Calculated properties

Co3NiGeSi3 (R3, No. 146) was studied in DFT-PBE, where its ΔEf equals -0.5 eV per atom.
Within PET-MAD-S 1.6 (machine-learned potential), WMo6 (Fmmm) is found to have a ΔEf of 0.0 eV per atom.
Within PET-OMAD-S (machine-learned potential), Cd5Se2Te3 (C2/m) is found to have a ΔEf of -0.3 eV per atom.
InAlO3 (R-3, No. 148) was studied in DFT-r2SCAN, where its ΔEf equals -2.6 eV per atom.
PdIr3SiGe3 (Pm, No. 6) was studied in DFT (LDA) (remark: doubtful: it includes the strain energy of another functional's geometry), where its ΔEf equals -0.5 eV per atom.
Within LAK, yavapaiite-type BaGeP2O8 (remark: doubtful: it includes the strain energy of another functional's geometry) is found to have a ΔEf of -2.6 eV per atom.
Within PET-MAD-S 1.6 (machine-learned potential), TiSi5N8 (I-4, No. 82) is found to have a ΔEf of -1.2 eV per atom.
Within DFT (LDA), PtPdSTe (R3m, No. 160) (remark: doubtful: it includes the strain energy of another functional's geometry) is found to have a ΔEf of -0.2 eV per atom.